When trigonal Pd2ThSe2 in P-3m1, No. 164 is calculated with r2SCAN, the magnetic moment per atom is 0.00 Bohr magnetons per atom.
We ran r2SCAN on the (010) orthorhombic HfZr2Ni2 surface in Pnnm, No. 58 (without spin polarization) and found that its WF is 3.06 eV.
We ran r2SCAN on the (101) orthorhombic YNiSi3 surface in Cmmm, No. 65 (without spin polarization) and found that its WF is 3.94 eV.
When cubic KNa2Sb in Fm-3m, No. 225 is calculated with r²SCAN+rVV10, the magnetic moment per atom is 0.00 Bohr magnetons per atom.
When tetragonal Nb5S2 in I4/mmm, No. 139 is calculated with r²SCAN+rVV10, the volume per atom is 17.1 Å3/atom.
When monoclinic NaGdZn6Ni12O32 in Cm, No. 8 is calculated with r²SCAN+U, the modulus of rigidity is 52 GPa and the elastic modulus is 141 GPa.
We ran HSE06+D3 on orthorhombic BiSbS3 in Pnma, No. 62 and found that its calculated band-gap energy is 1.61 eV.
We ran r²SCAN+rVV10 on LiTeO2Br in P21/m and found that its E_f is -1.38 eV per atom.
When Pd5AlTe in P4/mmm is calculated with r2SCAN, the E_f is -0.51 eV per atom.
When the (001) tetragonal CoZn3 surface in I4/mmm, No. 139 is calculated with r²SCAN+rVV10, the surface formation energy is 1.82 J/m2.
We ran r2SCAN on MnSn3 in P-1 and found that its B0 is 45 GPa.
When tetragonal CaBeC in P4/nmm, No. 129 is calculated with HSEsol, the magnetic moment per atom is 0.00 Bohr magnetons per atom.
When orthorhombic NaInTe in Pnma, No. 62 is calculated with r2SCAN, the E_f is -0.63 eV per atom.
We ran HSE06 on hexagonal HgP2 in P63/mmc, No. 194 and found that its calculated direct band gap is 0.51 eV.
When tetragonal RaHfN2 in P4/nmm, No. 129 is calculated with r2SCAN, the calculated band-gap energy is 1.42 eV.
When monoclinic Hg2Cd2TeSe3 in C2, No. 5 is calculated with r²SCAN+rVV10, the modulus of rigidity is 13 GPa and the elastic modulus is 37 GPa.
We ran HSE06 on rhombohedral Ac2FeAlO6 in R-3, No. 148 and found that its magnetic moment per atom is 0.00 Bohr magnetons per atom.
When tetragonal Fe5Ga2Al in I4/mmm, No. 139 is calculated with r2SCAN, the volume per atom is 12.6 Å3/atom.
When tetragonal CaIrGe3 in I4mm, No. 107 is calculated with r2SCAN, the B0 is 99 GPa.
When the (211) surface of ZrNi4P2 in P42/mnm is calculated with RPBE, the Ead of H using RPBE is -0.61 eV, the ΔE_ads(CH3) at the RPBE level is 0.58 eV and the ΔE_H* − ΔE_CH3* from RPBE is -1.19 eV.
We ran r2SCAN on hexagonal LiNbO2 in P63/mmc, No. 194 and found that its crystal density is 5.75 g cm⁻³, its decomposition energy ΔEd (compound minus competing phases) is -117 meV/atom and its cohesive energy is 6.02 eV per atom.
When the (0001) trigonal CsCu7 surface in P-3m1, No. 164 is calculated with r²SCAN+rVV10, the surface formation energy is 0.10 J/m2.
We ran r2SCAN on orthorhombic Sc3BO6 in Pnma, No. 62 and found that its B0 is 177 GPa.
When orthorhombic Sc2Ir3Al9 in Cmcm, No. 63 is calculated with r2SCAN, the magnetic moment per atom is 0.00 Bohr magnetons per atom.
We ran r²SCAN+rVV10 on the (001) triclinic NaWS4 surface in P1, No. 1 and found that its surface formation energy is 0.14 J/m2.
We ran r2SCAN on the (100) tetragonal VMo7 surface in P4/mmm, No. 123 and found that its surface formation energy is 3.04 J/m2.
When hexagonal Ti2Ge in P63/mmc, No. 194 is calculated with r2SCAN, the E_f is -0.61 eV per atom.
When NaMnAlO4 in Pmmn is calculated with r2SCAN, the magnetic moment per atom is 0.00 Bohr magnetons per atom.
We ran r2SCAN on cubic YIr3 in Pm-3m, No. 221 and found that its magnetic moment per atom is 0.00 Bohr magnetons per atom.
When orthorhombic Cd2SiS4 in Pnma, No. 62 (temperature: 300) is calculated with self-consistent phonons (a learned potential corrected by r²SCAN+rVV10, on DFT's structure as the potential relaxed it when warm), the lowest static phonon frequency in the supercell at 300 K (SCPH, r2SCAN-corrected potential) is 24 1/cm, the SCPH static frequency of the lowest cell-doubling phonon at 300 K with an r2SCAN-corrected MLIP is 24 1/cm, the lowest static optical phonon frequency at Γ (SCPH, r²SCAN-corrected potential, 300 K) is 30 1/cm, the SCPH anharmonicity parameter σ at T = 300 K with quantum nuclear motion, using an interatomic potential corrected to the r2SCAN level is 0.24, the V(300 K) from SCPH with an ML potential corrected to r²SCAN is 22.05 Å3/atom and the SCPH phonon free energy at 300 K using a machine-learned potential corrected to r2SCAN is -9.4 meV/atom.
When orthorhombic InGa2Al3As6 in C222, No. 21 is calculated with the study of doping limits (r²SCAN, against HSE06's band edges), the EF − EV at the p-type doping limit is -0.44 eV and the n-type doping limit below the CBM is -0.27 eV.
We ran r2SCAN on orthorhombic LuSc2SbO7 in Cmcm, No. 63 and found that its E_f is -3.17 eV per atom.